Task: estimate the r²SCAN+rVV10 result for BaC$_2$Ni$_6$ in Fd$\bar{3}$m.
Answer: magnetization M 0.0 μB per atom

Task: estimate the DFT-r2SCAN result for Co$_2$Ga$_2$La in I4/mmm.
Answer: magnetization M 0.0 μB per atom

Task: estimate the DFT-HSE06 result for Be$_2$F$_8$NaY in I$\bar{4}$m2.
Answer: magnetization M 0.0 μB per atom

Task: estimate the r²SCAN+U result for F$_4$KNi in Cmcm.
Answer: magnetization M 0.0 μB per atom

Task: estimate the DFT-r2SCAN result for BiLiO$_7$P$_2$ in P1.
Answer: magnetization M 0.0 μB per atom

Task: estimate the DFT-r2SCAN result for Al$_2$BeO$_4$ in P2$_1$/m.
Answer: magnetization M 0.0 μB per atom

Q: What does DFT-r2SCAN give for Cr2SbO6 in P42/mnm?
A: The magnetization M is 0.6 μB per atom.

Q: What does DFT-r2SCAN give for Bi$_2$Ge$_3$O$_{12}$Pb$_3$ in P6$_3$/m?
A: The magnetization M is 0.0 μB per atom.

Task: estimate the DFT-PBE result for Li2MgGe in P63/mmc.
Answer: magnetization M 0.0 μB per atom

Task: estimate the DFT-HSE06 result for BBaFO$_3$Zn in P$\bar{6}$.
Answer: magnetization M 0.0 μB per atom

Q: What does r²SCAN+U give for F$_4$Fe in P1?
A: The magnetization M is 0.3 μB per atom.

Q: What does r²SCAN+rVV10 give for As$_2$CaZn in Imm2?
A: The magnetization M is 0.0 μB per atom.

Q: What does r²SCAN+rVV10 give for AuInSe$_4$Si in C2/c?
A: The magnetization M is 0.0 μB per atom.

Q: What does DFT-r2SCAN give for tetragonal SrC2 in I4/mmm?
A: The magnetization M is 0.0 μB per atom.

Q: What does DFT-r2SCAN give for AsAuCs$_2$ in Cmcm?
A: The magnetization M is 0.0 μB per atom.

Task: estimate the DFT-r2SCAN result for CuIN$_2$ in Pmma.
Answer: magnetization M 0.0 μB per atom

Q: What does DFT-HSE06 give for CoLaO$_3$ in Pm?
A: The magnetization M is 0.2 μB per atom.
When CoLaO3 (phase not stated) is measured, the saturation moment per atom is 0.12 μB (10 K, tensile-strained epitaxial film on LSAT(110), magnetization curve).

Q: What does DFT-HSE06 give for Bi$_2$O$_2$PdS$_2$ in Immm?
A: The magnetization M is 0.0 μB per atom.

Q: What does r²SCAN+U give for B$_3$FeO$_6$ in P$\bar{1}$?
A: The magnetization M is 0.0 μB per atom.

Q: What does rev-vdW-DF2 give for Cl$_4$KMo in C2?
A: The magnetization M is 0.0 μB per atom.

Task: estimate the HSEsol result for AlRbS$_2$ in C2/c.
Answer: magnetization M 0.0 μB per atom

Task: estimate the r²SCAN+rVV10 result for InGeAsSe in P-3m1.
Answer: magnetization M 0.0 μB per atom

Task: estimate the DFT-PBE result for Br$_4$Cs$_4$ITl in I4/m.
Answer: magnetization M 0.0 μB per atom

Q: What does DFT-HSE06 give for La2ScCl9 in P63?
A: The magnetization M is 0.0 μB per atom.

Q: What does DFT-PBE give for BIr$_3$Lu in Pm$\bar{3}$m?
A: The magnetization M is 0.0 μB per atom.

Q: What does r²SCAN+rVV10 give for Ag$_2$PbSe$_3$ in Cmc2$_1$?
A: The magnetization M is 0.0 μB per atom.

Q: What does DFT-r2SCAN give for HMo in Fm$\bar{3}$m?
A: The magnetization M is 0.0 μB per atom.

Q: What does HSEsol give for Cd$_3$K$_2$Te$_4$ in C222?
A: The magnetization M is 0.0 μB per atom.

Task: estimate the DFT-PBE result for Na$_2$RbS$_4$Sb in I$\bar{4}$2m.
Answer: magnetization M 0.0 μB per atom

Task: estimate the DFT-PBE result for AcLiTe$_2$ in Fm$\bar{3}$m.
Answer: magnetization M 0.0 μB per atom

Q: What does DFT-HSE06 give for CuMgSSe$_2$Y in Cmcm?
A: The magnetization M is 0.0 μB per atom.

Task: estimate the r²SCAN+rVV10 result for NaMn4AsSe3 in P4mm.
Answer: magnetization M 0.0 μB per atom